Calculations on P-421c Pd4Se(001) on Fd-3m Si(100) with r2SCAN+rVV10 (remark: this method failed a lab check: work of separation) yield a work of separation (WoS) of 3.93 J/m^2.

With r2SCAN+rVV10, we obtain for hexagonal MgTe(10-10) deposited on tetragonal SnO2(100) a work of separation (WoS) of 0.856 J/m^2, a minimum interfacial distance of 1.97 Å and an interfacial dipole of -0.159 eV.

With r2SCAN+rVV10, we obtain for cubic Cu3VS4(110) deposited on tetragonal CuInS2(110) a work of separation (WoS) of 0.793 J/m^2, a minimum interfacial distance of 2.17 Å and an interfacial dipole of -0.327 eV.

Calculations on cubic TaN(100) deposited on cubic ScAuSn(110) with r2SCAN+rVV10 (remark: this method failed a lab check: work of separation) yield a work of separation (WoS) of 2.20 J/m^2.

With r2SCAN+rVV10, we obtain for hexagonal ZnO(11-20) deposited on orthorhombic LaInO3(110) a work of separation (WoS) of 1.68 J/m^2, a minimum interfacial distance of 1.91 Å and an interfacial dipole of 0.622 eV.

Calculations on tetragonal NdOCl(001) deposited on cubic InP(110) with r2SCAN+rVV10 yield a work of separation (WoS) of 0.445 J/m^2, a minimum interfacial distance of 2.75 Å and an interfacial dipole of -0.0152 eV.

With r2SCAN+rVV10, we obtain for Pcca BiGaO3(001) on F-43m GaP(110) a work of separation (WoS) of 1.13 J/m^2, a minimum interfacial distance of 1.92 Å and an interfacial dipole of -0.375 eV.

Calculations on P6/mmm TaB2(0001) on P6/mmm NbB2(0001), fit 3 with r2SCAN+rVV10 yield a work of separation (WoS) of 6.52 J/m^2, a minimum interfacial distance of 2.42 Å and a junction contact potential of -1.52 eV.

With r2SCAN+rVV10, we obtain for Fm-3m YH2(111) on R-3m Bi2Te3(0001) (remark: this method failed a lab check: work of separation) a work of separation (WoS) of 1.02 J/m^2.

With r2SCAN+rVV10, we obtain for cubic SiC2N4(110) deposited on monoclinic Cu2GeSe3(010) a work of separation (WoS) of 0.276 J/m^2, a minimum interfacial distance of 1.88 Å and an interfacial dipole of 0.438 eV.

With r2SCAN+rVV10, we obtain for tetragonal GeO2(110) deposited on orthorhombic Ba2ZnSb2(110) a work of separation (WoS) of 0.996 J/m^2, a minimum interfacial distance of 2.52 Å and an interfacial dipole of 3.58 eV.

With r2SCAN+rVV10, we obtain for Pm-3m ScPt(110) on Fm-3m KF(100), fit 2 (remark: this method failed a lab check: work of separation) a work of separation (WoS) of 0.684 J/m^2.

Calculations on I4/mcm CuAl2(101) on P-4m2 AlInP2(100) [zincblende (110)] with r2SCAN+rVV10 (remark: this method failed a lab check: work of separation) yield a work of separation (WoS) of 1.40 J/m^2.

With r2SCAN+rVV10, we obtain for tetragonal RuO2(100) deposited on tetragonal Hf2Si(001), lattice match 2 a work of separation (WoS) of 6.19 J/m^2, a minimum interfacial distance of 1.97 Å and a junction contact potential of 1.45 eV.

Calculations on Fm-3m NdN(100) on P42/mnm SnO2(100) with r2SCAN+rVV10 yield a work of separation (WoS) of 0.974 J/m^2, a minimum interfacial distance of 2.46 Å and an interfacial dipole of -2.44 eV.

Calculations on cubic HoN(100) deposited on tetragonal SnO2(100) with r2SCAN+rVV10 yield a work of separation (WoS) of 0.971 J/m^2, a minimum interfacial distance of 2.41 Å and an interfacial dipole of -2.21 eV.